| Crystal | Theory | Remark | Result | lab value |
|---|---|---|---|---|
| ScSe on Si(111) | r²SCAN with HSE06 band edges | this method failed its lab check | electron barrier 0.29 eV; hole barrier 0.83 eV | - |
| YSe on SiGe(110) | r²SCAN with HSE06 band edges | this method failed its lab check | electron barrier 0.81 eV; hole barrier 0.22 eV | - |
| V(110)–1L-GaTe interface | r²SCAN+rVV10 with HSE06 band edges | this method failed a lab check: a barrier's change between two contacts, against spectra | electron barrier 0.606 eV; hole barrier 1.517 eV | - |
| Ru(0001) on ZrSiO4(101) (zircon structure) | r²SCAN+rVV10 with HSE06 band edges | - | electron barrier 2.97 eV | - |
| LaSi in contact with ZnTe(001) | r²SCAN with HSE06 band edges | this method failed a lab check: a barrier's change between two contacts on one III–V crystal; this method failed a lab check: a barrier's change between two nitrides or other such compounds on Si or Ge | electron barrier 0.92 eV; hole barrier 1.04 eV | - |
| C2/m NbSb2(001) on P4mm PbTiO3(100) | r²SCAN+rVV10 with HSE06 band edges | this method failed a lab check: a barrier's change between two metals on one substrate | electron barrier 0.28 eV; hole barrier 2.57 eV | - |
| NiSi2 on 4H-SiC(0001) | r²SCAN with HSE06 band edges | this method failed its lab check | electron barrier 1.09 eV; hole barrier 2.04 eV | NiSi2 on SiC (6H): Schottky barrier for electrons 0.4 eV (300 K, n-type, I-V) |
| NbPd3 on GaAs(110) | r²SCAN with HSE06 band edges | this method failed its lab check | electron barrier 0.56 eV; hole barrier 0.66 eV | - |